Computed values

YScSe (space group #129), -0.8% biaxial strain in the (001) plane by r2SCAN → out-of-plane strain ε_⊥ for the (001) orientation 0.468 %
HfZr4N5 (space group #139), +1.2% biaxial strain in the (001) plane by r2SCAN → out-of-plane strain ε_⊥ for the (001) orientation -0.605 %